Task: estimate the DFT-r2SCAN result for Na2Ag5Zn5 (Pmmm).
Answer: formation enthalpy -0.06 eV atom⁻¹

Task: estimate the r2SCAN+U result for rhombohedral Fe3Mn2O24P6W (No. 146).
Answer: bulk elastic modulus 139 GPa

Task: estimate the DFT-r2SCAN result for a He_i center in monoclinic Sc2Si4Tc3 (No. 14) (remark: in a cell of 18 atoms).
Answer: E_bind (single He interstitial) -2.43 eV and excess volume of the cell with one added He atom over the pristine cell 5.9 Å^3

Q: What does DFT-r2SCAN give for monoclinic C7RuSi4V20 (No. 8) (no spin)?
A: The atomic volume is 11.1 Å³/atom.

Task: estimate the DFT-r2SCAN result for the (121) surface plane of orthorhombic B6LaMn2 (No. 71) (no spin).
Answer: E_vac − EF 3.80 eV

Task: estimate the r2SCAN, against HSE06's band edges result for O vacancy in Sr2GaTaO6 (I4/m).
Answer: donor ionization energy 2.17 eV, acceptor level position above Ev 4.88 eV and ionization energy of the deepest defect level, measured from the nearer band edge 2.17 eV

Q: What does DFT-PBEsol give for tetragonal Al2Mn (No. 139)?
A: The bulk elastic modulus is 147 GPa.

Q: What does DFT-HSE06 give for Cu2InAlSe3S (P1)?
A: The calculated band-gap energy is 1.60 eV.

Task: estimate the r2SCAN+rVV10 result for orthorhombic AsSe2Y3 (No. 71).
Answer: atomic volume 23.9 Å³/atom

Task: estimate the r2SCAN+rVV10 result for FeGa15Si8Te8 (C2).
Answer: bulk elastic modulus 57 GPa

Q: What does RPBE give for the (11-21) surface plane of hexagonal RhSnTb (No. 189)?
A: The E_ads(H) from RPBE is -0.36 eV, the CO adsorption energy (RPBE) is -1.485 eV and the E_ads(H) − E_ads(CO) (RPBE) is 1.13 eV.

Q: What does DFT-HSE06 give for tetragonal AlGa3P4 (No. 121)?
A: The calculated minimum direct band gap is 2.31 eV, the calculated fundamental gap including spin–orbit effects is 2.26 eV, the theoretical density is 3.66 g/cm^3 and the decomposition energy (negative if stable) is 4 meV per atom.